Crystal & Space group & System & Method & Remark & Result \\
\hline
CsNa2BO3 & Pmmn & holes & r²SCAN + SOC & - & Seebeck coefficient at 300 K (doping 1e+18 per cm³) 731 μV/K; Seebeck coefficient at 300 K (doping 1e+19 per cm³) 533 μV/K; Seebeck coefficient at 300 K (doping 1e+20 per cm³) 337 μV/K; Seebeck coefficient at 300 K (doping 1e+21 per cm³) 160 μV/K \\
half-Heusler LiInGe & F-43m & - & r²SCAN + SOC & The undoped crystal's own electrons and holes change the coefficient by 10 μV/K or more up to 10¹⁸ per cm³ at 300 K, up to 10¹⁹ at 600 K and up to 10²⁰ at 900 K, and the second set's often at heavier doping and lower temperature too. Those values, of which some even have their sign reversed, hang on the gap, and on giving electrons and holes the same relaxation time. r2SCAN can close a real gap & undoped conductivity over relaxation time (300 K) 0.35 ×10¹⁸ per Ω m s; undoped conductivity over relaxation time (600 K) 1.4 ×10¹⁸ per Ω m s; undoped conductivity over relaxation time (900 K) 4.6 ×10¹⁸ per Ω m s \\
β-LiUO$_{6}$As & - & - & DFT-r2SCAN & - & volume 14.5 Å³ per atom \\
Al$_{4}$Mn$_{2}$Si$_{5}$O$_{18}$ & Cccm, No. 66 & T/K = 300 & r²SCAN+U & - & lattice thermal conductivity 5.1 W/(m K); isotopically pure lattice thermal conductivity 5.1 W/(m K); lattice thermal conductivity in 100 nm grains 3.4 W/(m K); lattice thermal diffusivity 2.7 mm²/s; isochoric heat capacity 1.91 MJ/(m³ K); heat capacity weighted anharmonic linewidth percent of frequency 1.6 \\
TaLi$_{2}$O$_{3}$ & Fddd, No. 70 & - & DFT-r2SCAN & - & rms displacement at 298 K (Li, a) 0.136 Å; rms displacement at 298 K (Li, b) 0.174 Å; rms displacement at 298 K (Li, c) 0.119 Å; rms displacement at 298 K (Ta, a) 0.058 Å; rms displacement at 298 K (Ta, b) 0.062 Å; rms displacement at 298 K (Ta, c) 0.055 Å \\
CuGd$_{2}$RbSe$_{4}$ & Cmcm, No. 63 & - & r²SCAN+rVV10 & - & mean phonon frequency (Rb) 87 cm-1; mean phonon frequency (Gd) 103 cm-1; mean phonon frequency (Cu) 117 cm-1; mean phonon frequency (Se) 140 cm-1 \\
YO(NO3) & Pcca & holes & r²SCAN + SOC & - & Seebeck coefficient at 600 K (doping 1e+18 per cm³) 814 μV/K; Seebeck coefficient at 600 K (doping 1e+19 per cm³) 616 μV/K; Seebeck coefficient at 600 K (doping 1e+20 per cm³) 417 μV/K; Seebeck coefficient at 600 K (doping 1e+21 per cm³) 216 μV/K \\
Zn$_{3}$MgS$_{4}$ & Pm, No. 6 & T/K = 300 & DFT-r2SCAN & - & lattice thermal conductivity 16 W/(m K); isotopically pure lattice thermal conductivity 17 W/(m K); lattice thermal conductivity in 100 nm grains 6.0 W/(m K); lattice thermal diffusivity 9.0 mm²/s; isochoric heat capacity 1.82 MJ/(m³ K); heat capacity weighted anharmonic linewidth percent of frequency 1.5 \\
TaTiO$_{4}$ & I4$_{1}$md, No. 109 & - & r²SCAN+U & - & nearest neighbours (Ta–O) 1.94 Å; nearest neighbours (Ti–O) 1.99 Å \\
BiSrBaSbO$_{6}$ & R3, No. 146 & electron transport & HSE06 + SOC & - & Seebeck coefficient at 900 K (doping 1e+18 per cm³) -661 μV/K; Seebeck coefficient at 900 K (doping 1e+19 per cm³) -463 μV/K; Seebeck coefficient at 900 K (doping 1e+20 per cm³) -272 μV/K; Seebeck coefficient at 900 K (doping 1e+21 per cm³) -117 μV/K \\
beta-VAg$_{3}$O$_{4}$ & - & - & DFT-r2SCAN & has imaginary modes & most imaginary phonon frequency -37 cm-1; highest phonon frequency 830 cm-1; highest longitudinal phonon frequency at gamma 825 cm-1 \\
Bi$_{5}$Co$_{5}$Nb$_{4}$ & I-4, No. 82 & T/K = 600 & DFT-r2SCAN & - & median free path (heat carriers) 47 nm; median speed (heat carriers) 2.3 km/s; median lifetime (heat carriers) 19 ps \\
Mn$_{2}$CaAs$_{2}$ & P-3m1, No. 164 & T/K = 300 & DFT-r2SCAN & - & lattice thermal conductivity (a) 7.8 W/(m K); lattice thermal conductivity (b) 7.8 W/(m K); lattice thermal conductivity (c) 5.4 W/(m K) \\
SnMn$_{2}$ZnO$_{6}$ & R3, No. 146 & T/K = 600 & r²SCAN+U & - & lattice thermal conductivity 2.8 W/(m K); isotopically pure lattice thermal conductivity 2.8 W/(m K); lattice thermal conductivity in 100 nm grains 2.3 W/(m K); lattice thermal diffusivity 0.79 mm²/s; isochoric heat capacity 3.56 MJ/(m³ K); heat capacity weighted anharmonic linewidth percent of frequency 4.6 \\
Rb$_{2}$S$_{3}$ & Cmc2$_{1}$, No. 36 & - & r²SCAN+rVV10 & - & vibrational free energy (50 K) 28 meV/atom; vibrational free energy (100 K) 21 meV/atom; vibrational free energy (200 K) -4 meV/atom; vibrational free energy (298 K) -41 meV/atom; vibrational free energy (600 K) -195 meV/atom; vibrational free energy (1000 K) -458 meV/atom \\
AlBiBr$_{6}$ & P-1, No. 2 & free holes & r²SCAN + SOC & - & Seebeck coefficient at 600 K (doping 1e+18 per cm³) 735 μV/K; Seebeck coefficient at 600 K (doping 1e+19 per cm³) 537 μV/K; Seebeck coefficient at 600 K (doping 1e+20 per cm³) 339 μV/K; Seebeck coefficient at 600 K (doping 1e+21 per cm³) 146 μV/K \\
AlInCu$_{2}$S$_{4}$ & I-42m, No. 121 & - & DFT-r2SCAN & signs depend on the cell's orientation & Pockels coefficient (r41) 0.69 pm/V; Pockels coefficient (r63) -0.35 pm/V \\
orthorhombic PtGe & - & T/K = 600 & DFT-r2SCAN & - & cubic forces at classical thermal displacements percent of harmonic 29; four phonon percent of heat carrying phonons scattering 20; tunnelling percent of conductivity 12 \\
Ba3Hf2VO9 & C2/m & at 300 K & r²SCAN+U & - & lattice thermal conductivity 5.4 W/(m K); isotopically pure lattice thermal conductivity 5.4 W/(m K); lattice thermal conductivity in 100 nm grains 4.0 W/(m K); lattice thermal diffusivity 2.2 mm²/s; isochoric heat capacity 2.48 MJ/(m³ K); heat capacity weighted anharmonic linewidth percent of frequency 2.1 \\
MoGaMgO$_{4}$ & Imma, No. 74 & - & r²SCAN+U & - & vibrational free energy (50 K) 72 meV/atom; vibrational free energy (100 K) 71 meV/atom; vibrational free energy (200 K) 65 meV/atom; vibrational free energy (298 K) 52 meV/atom; vibrational free energy (600 K) -24 meV/atom; vibrational free energy (1000 K) -179 meV/atom \\
Ga$_{2}$Se$_{3}$ & I4$_{1}$md, No. 109 & - & r²SCAN and r²SCAN+rVV10 & signs depend on the cell's orientation & Pockels coefficient (r33) -1.63 pm/V; Pockels coefficient (r13) 0.31 pm/V; Pockels coefficient (r51) -0.21 pm/V \\
CsGeB3O7 & Pna21 & - & DFT-r2SCAN & - & electron Frohlich coupling 3.35; electron polaron binding 159 meV; electron polaron mass 1.2 m_e; hole Frohlich coupling 10.3; mean longitudinal polar phonon 45 meV \\
Ba3La4O9 & R3 & holes & HSE06 + SOC & - & Seebeck coefficient at 900 K (doping 1e+18 per cm³) 795 μV/K; Seebeck coefficient at 900 K (doping 1e+19 per cm³) 597 μV/K; Seebeck coefficient at 900 K (doping 1e+20 per cm³) 398 μV/K; Seebeck coefficient at 900 K (doping 1e+21 per cm³) 200 μV/K \\
In$_{2}$AgAsS$_{2}$ & I-4m2, No. 119 & - & r²SCAN + SOC & The undoped crystal's own electrons and holes change the coefficient by 10 μV/K or more up to 10¹⁹ per cm³ at 600 K and up to 10²⁰ at 900 K, and the second set's often at heavier doping and lower temperature too. Those values, of which some even have their sign reversed, hang on the gap, and on giving electrons and holes the same relaxation time. r2SCAN usually makes a gap too narrow. HSE06 gives these bands a gap of 0.77 eV & undoped conductivity over relaxation time (300 K) 0.0085 ×10¹⁸ per Ω m s; undoped conductivity over relaxation time (600 K) 0.29 ×10¹⁸ per Ω m s; undoped conductivity over relaxation time (900 K) 1.1 ×10¹⁸ per Ω m s \\